compound	space group	case	functional	remark	result	experiment
Sr₆TiO₈	Fm3̄m	-	r²SCAN	-	electron polaron mass 2.9 m_e	-
(O₂)RhF₅	C2/m	-	r²SCAN+rVV10	-	states at the Fermi level 0.74 per eV per atom	-
Mg₄TiN₄	P1̄	Cr_Mg, atomic position 2i: 0.25, 0.74, 0.5	r²SCAN with HSE06 band edges	-	emission width at 300 K (hole capture at charge +1) 0.52 eV	-
antimony trioxide	Pccn	Fe_Sb	r²SCAN with HSE06 band edges	further charges may be stable	transition level below conduction band (-1/-2) 0.25 eV	-
HgICl₂	P1̄	-	r²SCAN+rVV10 shifted to the HSE06 gap	-	direct absorption at 589 nm 9.0 per μm; efficiency of an ideal solar cell 0.5 μm thick by direct absorption 20.7 %	-
Ag₃OsBr₂Cl₆	C2/m	189Os Mössbauer resonance	r²SCAN+rVV10	-	quadrupole coupling (Os) -8.07 mm/s; field gradient Vzz (Os) -11.3 ×10²¹ V/m²; field gradient's asymmetry (Os) 0.20	-
NiRh₂Pt	P4/mmm	-	r²SCAN with spin–orbit coupling	-	orbital moments (spins along c, Ni) 0.027 μB; orbital moments (spins along c, Rh) 0.055 μB; orbital moments (spins along a, Ni) 0.045 μB; orbital moments (spins along a, Rh) 0.056 μB; orbital moments (spins along a, Pt) 0.044 μB	-
Ca₂CrF₆	P4₂/mnm	-	r²SCAN with spin–orbit coupling	-	orbital moments (spins along a, Cr) -0.017 μB	-
NiRhPdSn	I4̄m2	-	r²SCAN with spin–orbit coupling	-	magnetic anisotropy constant 0.12 MJ/m³; magnetic anisotropy energy 0.043 meV per magnetic atom	-
Pd₅AuAl₆	Cmmm	197Au Mössbauer resonance	r²SCAN	-	quadrupole splitting (Au) -0.12 mm/s	-
Ti₂Pd₃	Cmcm	V_Ti⁰, titanium chemical potential at its upper limit	r²SCAN	ends as Pd on Ti's site beside a vacancy of Pd	change of net moment 0.0 μB	-
CeYCu₂O₂S₂	P4mm	-	HSE06	-	calculated band gap 2.51 eV	-
NaHf2(AsO4)3	R-3c	Hf on Na's site	r²SCAN with HSE06 band edges	-	zero phonon line (hole capture at charge +2) 3.15 eV	-
RbAg2SbS4	P3221	on the r2SCAN+rVV10 structure	G0W0@r²SCAN, plus r²SCAN's shift by spin-orbit coupling	-	calculated band gap 2.09 eV	-
Pd12Au6In	R-3	197Au Mössbauer spectrum	r²SCAN	-	quadrupole splitting (Au) -0.13 mm/s; field gradient Vzz (Au) -1.17 ×10²¹ V/m²; field gradient's asymmetry (Au) 0.30	-
LaAu₄Zn₂	I4/mmm	-	r²SCAN	-	quadrupole coupling size (Au) 195 MHz; highest NQR line (Au) 100 MHz	-
Co3Pd	I4/mmm	-	r²SCAN with spin–orbit coupling	-	orbital moments (spins along c, Pd) 0.022 μB; orbital moments (spins along a, Pd) 0.025 μB	-
NaNiIO₆	P312	-	r²SCAN	-	rms displacement along one axis at 298 K (Na) 0.115 Å; rms displacement along one axis at 298 K (Ni) 0.068 Å; rms displacement along one axis at 298 K (I) 0.066 Å; rms displacement along one axis at 298 K (O) 0.086 Å	-
MnSnO₄	Cmmm	-	r²SCAN+U	-	rms displacement at 298 K (Mn, a) 0.050 Å; rms displacement at 298 K (Mn, b) 0.054 Å; rms displacement at 298 K (Mn, c) 0.051 Å; rms displacement at 298 K (Sn, a) 0.058 Å; rms displacement at 298 K (Sn, b) 0.056 Å; rms displacement at 298 K (Sn, c) 0.045 Å	-
MgPtAu₄	C2/c	-	r²SCAN	-	field gradient Vzz (Pt) 8.12 ×10²¹ V/m²; field gradient's asymmetry (Pt) 0.34	-
MoS₂Cl₃	P2₁/c	-	r²SCAN+U+rVV10 shifted to the HSE06 gap	-	refractive index at long wavelengths 2.48; electronic permittivity 6.13; refractive index at 589 nm 2.77; birefringence at long wavelengths 0.139; birefringence at 589 nm 0.244; onset of direct absorption at 1 per μm 2.37 eV	-
rhombohedral arsenic telluride	-	negative charge carriers (e⁻)	r²SCAN with spin–orbit coupling	The undoped crystal's own electrons and holes change the coefficient by 10 μV/K or more up to 10¹⁸ per cm³ at 300 K, up to 10¹⁹ at 600 K and up to 10²⁰ at 900 K, and the second set's often at heavier doping and lower temperature too. Those values hang on the gap, and on giving electrons and holes the same relaxation time. r2SCAN usually makes a gap too narrow. HSE06 gives these bands a gap of 0.38 eV	highest power factor over relaxation time (with a coefficient of at least 100 microvolt per K, 600 K) 64 ×10¹⁰ W/(m K² s)	-
Bi₃SbTe₆	R3̄m	-	r²SCAN with spin–orbit coupling	The undoped crystal's own electrons and holes change the coefficient by 10 μV/K or more up to 10¹⁹ per cm³ at 300 K, up to 10²⁰ at 600 K and up to 10²⁰ at 900 K, and the second set's often at heavier doping and lower temperature too. Those values hang on the gap, and on giving electrons and holes the same relaxation time. r2SCAN usually makes a gap too narrow. HSE06 gives these bands a gap of 0.12 eV	undoped Seebeck coefficient with scattering by density of states (300 K) -35 μV/K	-
Ba₅Bi₂O₁₀	Cc	negative charge carriers (e⁻)	HSE06 with spin–orbit coupling	-	highest power factor over relaxation time (300 K) 3.0 ×10¹⁰ W/(m K² s); highest power factor over relaxation time (600 K) 6.6 ×10¹⁰ W/(m K² s); highest power factor over relaxation time (900 K) 9.0 ×10¹⁰ W/(m K² s)	-
indium monosulfide	P6₃/mmc	hole transport	HSE06 with spin–orbit coupling	-	highest power factor over relaxation time (900 K) 27 ×10¹⁰ W/(m K² s)	-
Ca₄IrGa₃	Pmm2	-	r²SCAN	-	field gradient Vzz (Ir) -16.1 ×10²¹ V/m²; field gradient's asymmetry (Ir) 0.87; quadrupole coupling size (Ir) 317 MHz; highest NQR line (Ir) 178 MHz	-
Cu2ZnSiS4	Pmn21	-	GW (G0W0@r²SCAN)	-	calculated band gap 2.76 eV	optical gap 3.25 eV (orthorhombic wurtz-stannite, optical band edge)
Hg₃VO₂F₆	C2/m	-	r²SCAN+U+rVV10	-	electron mass within layers 0.92 m_e; electron density of states mass 0.93 m_e; effective density of conduction states at 300 K 2.2e+19 per cm³; distance to the next conduction band of its spin 0.31 eV; distance to the conduction bottom of the other spin 0.11 eV; hole mass 2.8 m_e	-
BaAu₂GaSn	I4̄m2	-	r²SCAN	-	field gradient Vzz (Au) 8.56 ×10²¹ V/m²; field gradient's asymmetry (Au) 0.17	-
V₃Al₂	C2/c	-	r²SCAN	-	energy above hull 133 meV/atom	-
PtGeSe₃	C2/m	-	HSE06 with spin–orbit coupling	-	undoped conductivity over relaxation time (best conducting, 600 K) 1e-05 ×10¹⁸ per Ω m s; undoped conductivity over relaxation time (second, 600 K) 8.7e-06 ×10¹⁸ per Ω m s; undoped conductivity over relaxation time (third, 600 K) 6.4e-06 ×10¹⁸ per Ω m s	-
R3m Ga3PO7(11-20) on Fd-3m Si(111)	-	-	r²SCAN+rVV10	-	work of separation 2.15 J/m²; interface dipole 0.49 eV	-